[r²SCAN] Ca2Mg3Ag (space group P63/mmc): DOS within ~0.4 eV of EF = 0.587 states/eV per atom
[r²SCAN+D3(BJ)+SOC] orthorhombic Pt2PdGe (space group Fmmm): DOS within ~0.4 eV of EF = 0.339 states/eV per atom
[DFT-LDA] orthorhombic Y5Ni2Sn (space group Fmmm), neutral antisite tin on the nickel sublattice, 32-atom cell: DOS within ~0.4 eV of EF = 1.041 states/eV per atom
[r²SCAN] hexagonal ordered Ta0.6Nb0.4N (space group P-6m2), substitutional carbon impurity at the nitrogen site (next to 6 Nb), 6.67% C: DOS within ~0.4 eV of EF = 0.204 states/eV per atom